DFT results

HSE06 predicts that TaW₃Mo₄ in Pmmm, No. 47 ((100) biaxial strain, ε = -0.75%) has a calculated band gap of 0.00 eV.

DD-RSH-CAM gives Ga₂Sc₂BN₅ in Imm2, No. 44 (lattice parameters set to Ga₂Al₂BN₅ values) a calculated band gap of 3.82 eV.

GGA-PBEsol gives Hf₄PtPd in P4/mmm, No. 123 (+2.4% strain along the [001] axis, no transverse cell relaxation) a calculated band gap of 0.00 eV.

MS-PBEl gives BaMg₂Au in R3m, No. 160 a calculated band gap of 0.00 eV.

GGA-PBEsol gives Mn₃Pt₂ in P4/mmm, No. 123 (uniaxial strain ε = +2% along [100]) (remark: not the ground state; doubtful) a calculated band gap of 0.00 eV.

r²SCANh gives Cd₂MnS₃ in P6₃mc, No. 186 (remark: not the ground state) a calculated band gap of 1.86 eV.

HSE06 gives rhombohedral NaNbO₃ in R3c, No. 161 a calculated band gap of 4.31 eV. When NaNbO3 (Pbcm) is measured, the band gap is 3.4 eV (photoconductivity).

HSE06 gives BeHgS₂ in P4̄m2, No. 115 a calculated band gap of 1.99 eV.

CAM-B3LYP predicts that ordered Mg₀.₂₅Cd₀.₂₅Zn₀.₅S in I4̄2m, No. 121 has a calculated band gap of 5.89 eV.

WC gives ZrNi₂In in P6₃/mmc, No. 194 a calculated band gap of 0.00 eV.

r²SCAN gives Al₂In₃NAs₄ in Cm, No. 8 a calculated band gap of 0.00 eV.

HSE06+D3 predicts that ordered InBr₂I₀.₅Cl₀.₅ in Cm, No. 8 has a calculated band gap of 3.48 eV.